Computed values

crystal, functional, result
"cubic sodium chloride (110)/hexagonal calcium monophosphide (10-10) heterojunction, lattice match 2", r2SCAN+rVV10 with HSE06 band edges, valence band step from CaP to NaCl -4.07 eV; conduction band step from CaP to NaCl 1.59 eV
cubic calcium sulfide (100)/orthorhombic InGaN2 (100) [wurtzite (11-20)], r2SCAN+rVV10, work of separation (WoS) 1.96 J m⁻²; d_min (film–substrate) 2.37 angstrom; interface dipole (ID) -0.875 eV